According to MACE-MPA-0 (machine-learned potential), C1 Rb1 in P-62m, no. 189 has an atomic volume of 27 Å3/atom.
According to DFT-PBEsol, B8 Mn1 W3 in Fmmm, no. 69 (remark: not the ground state) has a bulk modulus B_0 of 301 GPa.
At the DFT-HSE06 level, Cu2 Hf1 Rh4 Zr5 in I4mm, no. 107 ((110) in-plane biaxial strain of +3%) shows a near-Fermi-level density of states (DOS, window half-width ≈ 0.4 eV) of 0.634 states/eV per atom, a strain energy of 9.963 meV per atom and an avg. in-plane stress (+ = tension) of 2.525 GPa.
According to DFT-HSE06, Mg1 O3 Si1 in C2/m, no. 12 has a computed VBM–CBM gap of 6.6 eV. In experiments on Mg1 O3 Si1 (enstatite, Pbca), the band gap is 8.8 eV (300 K, normal-incidence specular reflectance).